An O atom (neighbours Ga at 1.87 Å (which has 4 O), Zn at 1.93 Å (4 O), In at 2.23 Å (6 O); 1.43 Å from the defect) at an O vacancy (charge +2; the missing O was bonded to 2 Ga and 1 Zn; nearest metals Zn at 2.0 Å, Ga at 2.3 Å, Ga at 2.6 Å, In at 3.0 Å and Ga at 3.7 Å) in a-In–Ga–Zn–O with cation ratio In:Ga:Zn = 1:4:1 was studied in LAK on r²SCAN geometries (remark: such values missed their lab check; a learned potential made the glass; includes a lasting rearrangement of the glass), where its quadrupole coupling C_Q of ¹⁷O equals 4.98 MHz and its field-gradient asymmetry η equals 0.78.
Within r2SCAN, an O atom (bonded to 2 In and 2 Zn; 3.77 Å from the defect) at interstitial H (charge +1; as a hydroxyl; nearest metals Zn at 2.4 Å, Zn at 2.5 Å, Zn at 2.6 Å, In at 2.7 Å and Zn at 3.0 Å) in a-In-Zn-O (cation ratio In:Zn = 1:2) (remark: not checked against measurements; a learned potential made the glass; without the cell's charged background, about 0.2 eV higher per unit of positive charge; with the core hole its sign may differ) is found to have an initial-state O 1s binding-energy shift (relative to its element's mean in the defect-free film) of 0.36 eV and an initial-state O 1s binding-energy shift (relative to the same atom without the defect) of 0.03 eV.
Ag impurity at the coincidence-matched Mo(110)/bilayer-graphene heterointerface (1 solute per 1.12 nm², 16:22 surface-cell coincidence, twist 6.2°, graphene strain -0.1% and -2.6%) was studied in r²SCAN+rVV10 (remark: the same calculation in r2SCAN missed its lab check; an idealized interface, with no sites tried inside the graphene), where its Rice-Wang change in the work of separation per solute atom (negative if embrittling) (solute on the graphene fracture surface) equals 2.26 eV and its change in the work of separation per area (solute on the graphene fracture surface) equals 0.32 J/m².
Within r²SCAN+rVV10, the reaction 1/2 I2(g) → I(surface) on initially bare Ge(100), with buckled dimers (p(2×2)), after adsorbing 3.1 I per nm² (1.28 nm² cell) (remark: this method missed its lab check on metals) is found to have a mean reaction energy (from zero up to this coverage) of -1.68 eV and a mean reaction energy (from 1.6 per nm² up to this coverage) of -1.68 eV.
ZrF* scission (→ Zr* + F*) on ZrSi2(021), Si-terminated, with lattice parameters c < a < b was studied in harmonic transition-state theory on rev-vdW-DF2 (remark: this method missed its lab check on barriers), where its log10 of the forward rate constant in s⁻¹ (200 °C) equals -5.7, its log10 of the forward rate constant in s⁻¹ (300 °C) equals -2.5, its log10 of the forward rate constant in s⁻¹ (400 °C) equals -0.4 and its log10 of the backward rate constant in s⁻¹ (300 °C, per site at unit coverages) equals 6.0.
Within rev-vdW-DF2//r²SCAN+rVV10, the removal of one surface atom as GeH4(g) on initially bare Si0.5Ge0.5(100)-p(2×2) with buckled dimers after adsorption of 9.8 H per nm² (1.23 nm² slab cell) (remark: not checked against measurements; a rebuilt layer, which a real surface needn't reach; an upper bound; one random arrangement of the alloy) is found to have a removal energy (at the easiest site found, with any ligands taken from the surface) of 2.94 eV.
B on Al's site next to Ge on Al's site in wurtzite AlN (P63mc) (charge 0, spin 1/2, about C1 symmetry, nucleus: N with 3 Al at 1.88 to 1.90 Å and 1 Ge at 1.95 Å, 1.95 Å from the atom with the most spin) was studied in DD-PBE0 on HSE06 geometries (remark: this charge is never the stable one), where its isotropic ¹⁴N hyperfine coupling a equals 31.1 MHz, its axial ¹⁴N hyperfine coupling b (A∥ = a + 2b) equals 2.98 MHz, its quadrupole coupling eQVzz/h of ¹⁴N equals 1.56 MHz and its net spin on the atom (in its Voronoi cell) equals 0.066 electrons.
Within r²SCAN+rVV10, a gain peak (mostly the umbrella of CH3 bonded to C; the lower in wavenumber of 2 such) in the infrared difference spectrum (after less before, reacting groups only, field normal to the surface, 20 cm-1 line width) of the step O-HfCl3* + tBuOH → O-HfCl2(OtBu)* + HCl (earlier: HfCl4 binds at O-H and loses Cl as HCl) on α-cristobalite SiO2(101) slab bearing 4.9 single silanols (≡Si-OH) per square nanometer of surface (1.6 nm² per periodic cell) (remark: not checked against measurements; the product may have lower forms) is found to have an infrared intensity gained (per cell, as that of one line of the same height) of 11 km/mol.
Ir interstitial in a-Sc2O3 (Fermi energy at midgap) was studied in PBEsol on r²SCAN geometries (remark: not checked against measurements; a learned potential made the glass), where its most stable charge state equals 1 e.
Within PBEsol, randomly distributed substitutional Cu on Ru sites in hexagonal Ru (P6_3/mmc) (N_defects/N_sites = 12.0/100) is found to have a density of 12.3 g/cm³ and a volume change from the perfect crystal with as many sites (uncertain by 0.5 points or more) of -1.3 %.
gaseous InCl(AsH3) (name: (arsine)chloroindium) was studied in G0W0@ωB97X-D3(BJ)//ωB97X-D3(BJ) (remark: not checked against measurements), where its binding energy of occupied level 2 (counted from the highest, with levels of like energy grouped) equals 10.2 eV, its binding energy of occupied level 3 (counted from the highest, with levels of like energy grouped) equals 10.6 eV, its binding energy of occupied level 4 (counted from the highest, with levels of like energy grouped) equals 10.9 eV, its binding energy of occupied level 5 (counted from the highest, with levels of like energy grouped) equals 13.0 eV, its binding energy of occupied level 6 (counted from the highest, with levels of like energy grouped) equals 13.4 eV and its binding energy of occupied level 7 (counted from the highest, with levels of like energy grouped) equals 13.4 eV.
Within PBEsol, the band of the bend of OH bonded to two Al (mixed with the bend of OH bonded to two Al and Ru; the lower in wavenumber of 2 such; one mode per cell) at the reacting site after the step O-H* + RuCp2 → O-Ru(C5H5)* + CpH on hydroxylated α-Al2O3(0001), with 15.3 bridging OH per nm² (1.4 nm² cell) (remark: not checked against measurements; the product may have lower forms; less sure, as it couples to atoms that were held; rough, from few k-points) is found to have an infrared intensity (per cell, summed over both in-plane directions) of 22 km/mol.
Substitutional Al on the Hf site adjacent to a vacancy on the O sublattice (AlHf–VO) in monoclinic HfO2 (O site with Hf coordination number 4 and average bond distance 2.20 Å, supercell moment 0 μB for charge -1, 1 μB for charge -2) was studied in DD-r²SCAN (remark: the pair isn't bound at some charges; from an extrapolated curve; such barriers missed their lab check, and real ones can be far lower), where its classical capture barrier from the configuration-coordinate curves (electron capture at charge -1) equals 0.03 eV and its Marcus capture barrier (electron capture at charge -1) equals 0.04 eV.
Within HSE06 on r²SCAN geometries, a Ga atom (bonded to 4 O; 3.95 Å from the defect) at interstitial H (charge -1; as H on metal; nearest metals Ga at 1.6 Å, Ga at 2.3 Å, Ga at 3.0 Å, Ga at 3.1 Å and Ga at 3.2 Å) in amorphous Ga2O3 (a-Ga2O3) (remark: such values missed their lab check; a learned potential made the glass; usually not the lowest form at this charge) is found to have a quadrupole coupling C_Q of ⁷¹Ga of -20.7 MHz.
Within r2SCAN, substitutional Be on the Si site (BeSi) in zinc-blende SiC (total magnetic moment 2 μB for q = 0 and 1 μB for q = -1) (remark: the spin is unsure; such values missed their lab check) is found to have an effective phonon energy (charge 0, along the 0/-1 configuration coordinate) of 38 meV, a relaxation energy (charge -1, from the geometry of charge 0) of 0.31 eV, a Huang Rhys factor (charge -1, from the geometry of charge 0) of 4.0 and an effective phonon energy (charge -1, along the 0/-1 configuration coordinate) of 68 meV.
the reactant complex of the gas-phase reaction MoCp2 + cyclo[NHSiH2NHSiH2] → MoH(cyclo[NSiH2NHSiH2])Cp2 (triplet; second reactant: a molecular model of a silazane ring of two Si; surface modeled: silicon nitride) was studied in ωB97M-V//ωB97X-D3(BJ) (remark: not checked against measurements; a structure keeps a stray imaginary mode), where its enthalpy at 298 K relative to the separated reactants equals -20.4 kJ/mol.
The Mn interstitial (Mn_{i}) in monoclinic B4C (Cm) (under the most favourable growth conditions for the dopant, Δμ_Mn = -0.91 eV relative to the elemental phase) was studied in r²SCAN with HSE06 band edges (remark: a lower state may be missing; not checked against measurements), where its formation energy with Fermi level at valence band top (charge +2) equals 2.02 eV, its formation energy with Fermi level at valence band top (charge +1) equals 3.16 eV, its formation energy with Fermi level at valence band top (charge 0) equals 4.97 eV, its formation energy with Fermi level at valence band top (charge -1) equals 7.73 eV, its formation energy with Fermi level at valence band top (charge -2) equals 11.09 eV and its formation energy with Fermi level at valence band top (charge -3) equals 15.13 eV.
Al-site La near the a-Al2O3/a-InGa3Zn2O8 interface (site in the amorphous InGa3Zn2O8 film, 0.4 Å off interface 1, CN = 5 (O)) was studied in HISS (remark: one site in one model; shallow levels aren't counted; includes a wider rearrangement of the stack), where its stable charge with the Fermi level at the VBM of amorphous InGa3Zn2O8 equals 2 e and its stable charge with the Fermi level at the CBM of amorphous InGa3Zn2O8 equals 0.00 e.
Within LC-ωPBE-D3(BJ)/SMD//B3LYP-D4 with no outer waters, the formation of [VO2(C2H5NO2)2(H2O)]⁺ from [VO(C2H5NO2)(OH)2(H2O)2]⁺ and C2H5NO2 in water with loss of 2 H2O (ligand, in any protonation state: glycinate) (remark: not checked against measurements, and ωB97M-V/SMD's mean absolute error on binding constants is 9.3 log units) is found to have a log10 of the equilibrium constant at 25 °C of 6.1.
Within harmonic transition-state theory on rev-vdW-DF2, the reaction CH3C(CH2)OH* → CH3C(CH)OH* + H* on Pt(111) (remark: this method missed its lab check on barriers) is found to have a log10 of the forward rate constant in s⁻¹ (200 °C) of 7.0, a log10 of the forward rate constant in s⁻¹ (300 °C) of 8.0, a log10 of the forward rate constant in s⁻¹ (400 °C) of 8.7, a log10 of the backward rate constant in s⁻¹ (300 °C, per site at unit coverages) of 6.4 and a log10 of the reaction probability per collision from the gas (300 °C) of 0.0.
Within r²SCAN+rVV10 on rescaled rev-vdW-DF2 geometries, Zr substituting for one Ti atom at a depth of 4.5 Å in Ti(0001) (remark: the same calculation in rev-vdW-DF2 missed its lab check on pure metals; magnetic, but relaxed without spin) is found to have a substitution energy (Zr taken from solid Zr, Ti returned to solid Ti) of 0.22 eV.
Substitutional Os on the Ge site (OsGe) in rutile GeO2 (charge +1, spin 3/2, about D2h symmetry, nucleus: Os with 6 O at 1.93 to 1.94 Å, part of the defect and with the most spin) was studied in HSE06 (remark: transition-metal guests' couplings missed their lab check; the ground state is unsure; much of the isotropic part may be the PAW potential's error; the PAW potential made test molecules' isotropic parts too large; the orbital term is left out, and may be large; the isotropic part lacks core polarization; in a test radical the isotropic part was over 25% off the all-electron value), where its principal ¹⁸⁹Os hyperfine value (smallest in size) equals -285 MHz, its principal ¹⁸⁹Os hyperfine value (middle in size) equals -294 MHz and its principal ¹⁸⁹Os hyperfine value (largest in size) equals -295 MHz.
cubic BN (F-43m) with Se on 1.56% of the N sites (1.3×10²¹ cm⁻³) (periodic array of neutral dopants, at the undoped r2SCAN lattice, no spin-orbit coupling) was studied in TASK on r²SCAN geometries (remark: the same calculation in HSE06 missed its lab check), where its calculated change in the band gap (undoped host with as many electrons in jellium) equals -0.031 eV, its optical effective mass (undoped host with as many electrons in jellium) equals 0.396 m_e and its unscreened plasma energy (undoped host with as many electrons in jellium) equals 2.15 eV.
Within RPBE on r²SCAN geometries, Ag on Al's site in Ta2AlC (P63/mmc) (remark: not checked against measurements) is found to have a solution energy (against bulk Ag and bulk Al) of 1.11 eV.